DFT results

[HSE06+D3] SbS2 [C2/m]: calculated band gap = 1.81 eV
[r²SCAN] CaBe2Ge2-type LaIr2Si2: density of states within about 0.4 eV of the Fermi level = 0.509 states/eV per atom